When the (11-20) surface of K4NaAt5 (R-3m) (5.0 Å film) is calculated with hybrid DFT (HSE06), the ⟨dNN⟩ is 3.378 Å, the separation of the film's two opposite outermost atomic planes is 2.768 Å and the shortest nearest-neighbor distance is 3.133 Å.
We ran hybrid DFT (HSE06) on the point defect S_Se in Pt₂AgSe₄ (I4₁/amd) (1 in every 16 substituted) and found that its electronic density of states near the Fermi level (within about 0.4 eV) is 0.415 states/eV per atom.
When the point defect Si_Ga in MnRh₆Ga (Pmmm) (1 in every 4 substituted) is calculated with DFT (PBEsol), the length of lattice vector a is 3.760 Å, the cell length b is 5.313 Å, the lattice constant c is 5.315 Å, the average distance from the dopant site to its 12 nearest neighbors is 2.645 Å and the ΔV_atom/V_atom is -0.400 %.
We ran DFT (PBEsol) on ordered SrNi₂Mg₁.₅Zn₁.₅ (Cmmm) (remark: doubtful: the cell and its end members may not have kept one structure) and found that its ΔE_mix vs. P6/mmm SrNi₂Zn₃ and P6/mmm SrNi₂Mg₃ is 10.72 meV atom⁻¹.
When the (001) surface of MnNiP (P4/nmm) (slab thickness = 11.6 Å) is calculated with DFT (PBEsol), the electronic density of states near the Fermi level (within about 0.2 eV) is 0.670 states/eV per atom, the degree of spin polarisation around EF is -16.47 % and the largest local spin magnetic moment μ_spin is 3.080 Bohr magnetons.
We ran r²SCAN+SOC on the (100) surface of LaZnSi (I-4m2) (4.2 Å film) and found that its E_vac − E_VBM is 2.88 eV.
We ran MACE-MPA-0 (machine-learned potential) on Ir₃Co₅Ni₂ (P3m1) and found that its elastic tensor component C44 is 85.58 GPa and its Voigt-Reuss-Hill Poisson ratio ν_VRH is 0.307.
When BaTiO₃ (C222₁) is calculated with hybrid DFT (HSE06), the calculated maximum gap around the Fermi energy is 3.661 eV and the calculated energy gap between occupied and unoccupied states is 3.661 eV. In experiments on BaTiO3 (P4mm), the band gap is 3.3 eV (n-type).
We ran DFT (PBEsol) on the point defect Pb_Al (site 1 of 2) in ordered Ga₀.₇₅Al₀.₂₅P (P3m1) (1 in every 6 substituted) (remark: doubtful) and found that its total spin magnetic moment of the cell is 0.114 Bohr magnetons and its largest local spin magnetic moment μ_spin is 0.014 Bohr magnetons.
When the (100) surface of Pd₃Au₂AgSn₆ (C2/m) (slab thickness = 6.6 Å) is calculated with DFT (PBEsol), the electronic density of states near the Fermi level (within about 0.2 eV) is 0.446 states/eV per atom.
We ran r²SCAN-L on Sr₂PtZn (Amm2) and found that its electronic density of states near the Fermi level (within about 0.2 eV) is 0.561 states/eV per atom and its average band velocity magnitude at EF is 4.511 10⁵ m/s.
When a (11-20) film of SrAlSiH (about 8 Å thick, with Cl for the outermost H) is calculated with HISS, the calculated smallest valence-to-conduction band gap at the same k-point is 1.550 eV.
When the (100) surface of Sc₄CNO₂ (I4/mmm) (slab thickness = 4.5 Å) is calculated with DFT (PBEsol), the E_vac − EF is 2.12 eV.
We ran DFT (r2SCAN) on Sc4Co3Ga (P4/mmm) and found that its electronic density of states near the Fermi level (within about 0.4 eV) is 0.435 states/eV per atom, its degree of spin polarisation around EF is 9.58 % and its largest local spin magnetic moment μ_spin is 1.282 Bohr magnetons.
When Ru₂Ir₂Co (R3m) is calculated with DFT (PBEsol), the average volume per atom is 13.1 A^3/atom.
When the (110) surface of Ti₄IrCu (P4/mmm) (slab thickness = 8.5 Å) is calculated with DFT (r2SCAN), the specific surface energy is 2.17 J/m^2.
When the (001) surface of TaNb₂Ge₆ (C222) (slab thickness = 6.7 Å) is calculated with hybrid DFT (HSE06) (remark: doubtful: it includes the strain energy of another functional's geometry), the specific surface energy is 2.06 J/m^2.
We ran TM on Pd₄Te (P-42₁c) and found that its average volume per atom is 16.7 A^3/atom.
We ran hybrid DFT (HSE06) on the neutral point defect Al_Ag (next to 2 Ag, 6 Al and 4 Co) in Co₃Ag₂Al₃ (C2) (32-atom host supercell, chemical potentials taken from the elemental phases) (remark: doubtful: it includes the strain energy of another functional's geometry) and found that its formation energy E_f is -0.70 eV.
When ordered Ti₃Mo₀.₅W₀.₅Fe₂ (I4/mmm) is calculated with DFT (PBEsol), the ΔEf is -0.29 eV atom⁻¹.
When Ta₂Mn₃Ni (P6₃/mmc) is calculated with HSEsol, the average volume per atom is 12.4 A^3/atom.
When the (100) surface of AuAl (Pnma) (slab thickness = 12.4 Å) is calculated with rVV10, the E_vac − EF is 4.57 eV.
When the point defect Al_Zn (next to 3 In and 6 La) in LaZnIn (P31m) (1 in every 9 substituted) is calculated with r²SCAN+D3(BJ)-ATM, the electronic density of states near the Fermi level (within about 0.4 eV) is 0.615 states/eV per atom.
We ran DFT (PBEsol) on NaMoO2 (P-1) and found that its electronic density of states near the Fermi level (within about 0.4 eV) is 0.016 states/eV per atom.